Simulation summary

Within HSE06, sodium protactinium fluoride (NaPaF6) [No. 225] is found to have a calculated min. direct gap of 7.00 eV, a calculated band gap with SOC of 6.61 eV and a calculated smallest same-k valence-to-conduction gap with SOC of 6.63 eV. cesium sodium ytterbium chloride (Cs2NaYbCl6) [No. 225] was studied in r²SCAN+rVV10 shifted to the HSE06 gap, where its absorption threshold for vertical transitions at α = 10 μm⁻¹ equals 4.22 eV, its direct absorption coefficient at 589 nm equals 0.00 per μm and its limiting efficiency of a 0.5-micrometre-thick solar cell based on the direct absorption spectrum equals 0.5 %. Within r²SCAN+rVV10, C12H8CdN10S2 [No. 41] is found to have an energy above the ground-state hull of 256 meV per atom, a cohesive energy per atom of 4.98 eV/atom and a ρ_calc of 1.92 g/cm³. Within r²SCAN+rVV10, potassium lithium protactinium selenide (K4LiPa3Se8) [No. 166] is found to have a net magnetic moment μ of 0.25 μ_B/atom. Within r²SCAN, HfCu5Al7 [Imm2] is found to have a Fermi-level density of states g(E_F) in the presence of SOC of 0.22 per eV per atom and an E_coh (SOC) of 4.20 eV/atom. La6CSe3S2 [No. 12] was studied in r²SCAN+rVV10, where its absorptive part of the interband relative permittivity at 0.5 eV equals 52, its absorptive part of the interband relative permittivity at 0.75 eV equals 23, its absorptive part of the interband relative permittivity at 1 eV equals 10, its absorptive part of the interband relative permittivity at 1.25 eV equals 4.2, its absorptive part of the interband relative permittivity at 1.5 eV equals 2.3 and its absorptive part of the interband relative permittivity at 2 eV equals 2.9. C5H8FNO2 [No. 19] was studied in r²SCAN+rVV10, where its formation enthalpy equals -0.52 eV/atom. sodium copper scandium fluoride (Na2CuScF7) [No. 62] was studied in r²SCAN, where its nearest-neighbour bond length d(Cu–F) equals 1.87 angstrom, its nearest-neighbour bond length d(Sc–F) equals 2.00 angstrom and its nearest-neighbour bond length d(Na–F) equals 2.27 angstrom. Within r²SCAN+rVV10, cesium rubidium silver antimonide (Cs2RbAg3Sb2) [No. 166] is found to have an average Cs Bader charge of 0.69 e, an average Rb Bader charge of 0.79 e, an average Ag Bader charge of -0.22 e and an average Sb Bader charge of -0.75 e. the Mg-In-Bi compound MgIn9Bi2 [No. 123] was studied in r²SCAN, where its unscreened Drude plasma energy equals 6.54 eV, its lowest of the three principal unscreened plasma energies equals 5.71 eV, its lowest plasmon frequency equals 11.20 eV, its −Re(ε)/Im(ε) at a wavelength of 633 nm equals 1.6, its solar absorptance α_s (opaque) equals 15 % and its daylight transmission at 10 nm thickness equals 13 %. CsSc2F7 [Cmmm] was studied in r²SCAN shifted to the HSE06 gap, where its absorption threshold for vertical transitions at α = 1 μm⁻¹ equals 8.56 eV, its calculated onset energy in excess of the band gap E_g equals 0.63 eV, its absorption threshold for vertical transitions at α = 10 μm⁻¹ equals 8.99 eV, its direct absorption coefficient at 589 nm equals 0.00 per μm and its limiting efficiency of a 0.5-micrometre-thick solar cell based on the direct absorption spectrum equals 0.0 %. the Ca-In-Sn compound Ca8InSn2 [No. 12] was studied in r²SCAN, where its DOS(E_F) equals 0.45 per eV per atom. gadolinium plutonium oxide (GdPuO4) [No. 141] was studied in r²SCAN+U, where its cell volume per atom equals 12.8 A^3/atom. sodium copper manganese telluride (Na2Cu2MnTe4) [No. 12] was studied in r²SCAN, where its average atomic basin volume of sodium from Bader analysis equals 10.4 Å3, its average atomic basin volume of copper from Bader analysis equals 14.9 Å3, its average atomic basin volume of manganese from Bader analysis equals 13.3 Å3 and its average atomic basin volume of tellurium from Bader analysis equals 40.1 Å3. Within r²SCAN+rVV10, C22H46N6S2 [P-1] is found to have a nearest-neighbour bond length d(H–N) of 1.02 angstrom, a nearest-neighbour bond length d(C–H) of 1.09 angstrom, a nearest-neighbour bond length d(C–N) of 1.34 angstrom and a nearest-neighbour bond length d(C–S) of 1.70 angstrom. Within r²SCAN + SOC, sodium lead scandium oxide (NaPb2ScO6) [No. 146] is found to have a valence-band spin splitting of 15 meV, a conduction-band spin splitting of 0.00 meV and a linear spin-splitting coefficient of the conduction band of 0.05 eV Å.